| Compound | Symmetry | Functional | Directionally averaged hole effective mass (harmonic mean) [m_e] |
|---|---|---|---|
| K4CdBi2 | R-3m | WC | 1.214 |